First-principles data

At the r2SCAN+rVV10 with HSE06 band edges level, N_S in AgCd₂InS₄ (silver cadmium indium sulfide) in I4̄2m (at the allowed chemical potentials that minimize its formation energy) shows a defect formation energy of the +3 charge state for EF at the valence band edge of 5.09 eV, a defect formation energy of the +2 charge state for EF at the valence band edge of 4.67 eV, a defect formation energy of the +1 charge state for EF at the valence band edge of 4.95 eV, a defect formation energy of the 0 charge state for EF at the valence band edge of 4.16 eV and a defect formation energy of the -1 charge state for EF at the valence band edge of 4.84 eV.

According to r2SCAN+rVV10 with HSE06 band edges, F vacancy in BaAgTeF in P4/nmm (in the growth that favours it most) has a defect formation energy of the +1 charge state for EF at the valence band edge of 0.44 eV, a defect formation energy of the 0 charge state for EF at the valence band edge of 1.93 eV and a defect formation energy of the -1 charge state for EF at the valence band edge of 4.49 eV.

At the r2SCAN+rVV10 with HSE06 band edges level, La_Ba in BaCaMgSbP in Cmc2₁ (at the allowed chemical potentials that minimize its formation energy) shows a defect formation energy of the +1 charge state for EF at the valence band edge of -0.44 eV and a defect formation energy of the 0 charge state for EF at the valence band edge of 0.84 eV.

According to r2SCAN with HSE06 band edges, Cr_Ti in titanium dioxide-II in Pbcn (at the allowed chemical potentials that minimize its formation energy) has a defect formation energy of the +2 charge state for EF at the valence band edge of -2.54 eV, a defect formation energy of the +1 charge state for EF at the valence band edge of -1.11 eV, a defect formation energy of the 0 charge state for EF at the valence band edge of 0.46 eV and a defect formation energy of the -1 charge state for EF at the valence band edge of 2.36 eV.

According to r2SCAN+rVV10 with HSE06 band edges, Cl on S's site in Ag3TaS4 in P-43m (in the growth that favours it most) has a defect formation energy of the +1 charge state for EF at the valence band edge of 0.42 eV, a defect formation energy of the 0 charge state for EF at the valence band edge of 2.07 eV and a defect formation energy of the -1 charge state for EF at the valence band edge of 3.45 eV.

At the r2SCAN+rVV10 with HSE06 band edges level, v_Se in KLi₂AsSe₄ in I4̄2m (at the allowed chemical potentials that minimize its formation energy) (remark: further charges may be stable) shows a defect formation energy of the +2 charge state for EF at the valence band edge of 0.50 eV, a defect formation energy of the +1 charge state for EF at the valence band edge of 0.38 eV and a defect formation energy of the 0 charge state for EF at the valence band edge of 0.74 eV.

According to r2SCAN with HSE06 band edges, C on O's site in A-type Y2O3 in P-3m1 (site 1a at 0 0 0, in the growth that favours it most) (remark: further charges may be stable) has a defect formation energy of the -2 charge state for EF at the valence band edge of 9.24 eV.

According to r2SCAN+rVV10 with HSE06 band edges, Er_Sb in SbAs₃Se₆ in P2₁/m (at the allowed chemical potentials that minimize its formation energy) has a defect formation energy of the +2 charge state for EF at the valence band edge of 0.19 eV and a defect formation energy of the 0 charge state for EF at the valence band edge of 0.41 eV.

At the r2SCAN with HSE06 band edges level, a vanadium-on-Ca substitution in Ca₂AgBiS₄ (calcium silver bismuth sulfide) in Fmm2 (at the allowed chemical potentials that minimize its formation energy) shows a defect formation energy of the +3 charge state for EF at the valence band edge of 0.61 eV, a defect formation energy of the +2 charge state for EF at the valence band edge of 0.31 eV, a defect formation energy of the +1 charge state for EF at the valence band edge of 0.42 eV, a defect formation energy of the 0 charge state for EF at the valence band edge of 0.93 eV and a defect formation energy of the -1 charge state for EF at the valence band edge of 2.79 eV.

According to r2SCAN+rVV10 with HSE06 band edges, Hᵢ in orthorhombic palladium disulfide (at the allowed chemical potentials that minimize its formation energy) has a defect formation energy of the +1 charge state for EF at the valence band edge of 1.09 eV, a defect formation energy of the -1 charge state for EF at the valence band edge of 1.94 eV and a defect formation energy of the -2 charge state for EF at the valence band edge of 3.42 eV.

According to r2SCAN with HSE06 band edges, v_Ti in Sm₂Ti₂O₅S₂ in I4/mmm (at the allowed chemical potentials that minimize its formation energy) has a defect formation energy of the 0 charge state for EF at the valence band edge of 6.56 eV, a defect formation energy of the -3 charge state for EF at the valence band edge of 7.51 eV and a defect formation energy of the -4 charge state for EF at the valence band edge of 7.88 eV.

According to r2SCAN with HSE06 band edges, Nᵢ in Al₁₇O₂₁N₃ in P1 (at the allowed chemical potentials that minimize its formation energy) (remark: further charges may be stable) has a defect formation energy of the -3 charge state for EF at the valence band edge of 17.00 eV.